Simulation summary

We ran DFT-PBEsol on Ba2SrIn4O9 (space group R32, rhombohedral) (remark: doubtful: the cell and its end members may not have kept one structure) and found that its energy of mixing from Ba3In4O9 and Sr3In4O9 in the R32 structure is 12.78 meV/atom.